Computed values

Task: estimate the MACE-MPA-0 (machine-learned potential) result for a neutral nitrogen vacancy in hexagonal InN (36-atom cell, In-rich).
Answer: defect formation enthalpy ΔHf 1.29 eV

Task: estimate the DFT-PBEsol result for a neutral H interstitial in GeSiC2 (space group P3m1) (36-atom cell, from the pure elements).
Answer: defect formation enthalpy ΔHf 3.05 eV

Task: estimate the rev-vdW-DF2 result for a neutral sulfur vacancy (site 1 of 3) in ordered W0.5Mo0.5S1.5Te0.5 (space group P3m1) (24-atom cell, from the pure elements).
Answer: defect formation enthalpy ΔHf 3.51 eV

Q: What does MACE-MPA-0 (machine-learned potential) give for a neutral germanium vacancy in Ge2 Hf3 (space group P4/mbm) (30-atom cell, Ge-rich)?
A: The defect formation enthalpy ΔHf is 2.93 eV.